Calculated properties

| Crystal | Space group | Method | V/N [Å^3/atom] |
|---|---|---|---|
| Cs$_2$NaGaH$_6$ | Fm$\bar{3}$m | r2SCAN+D3(BJ) | 15 |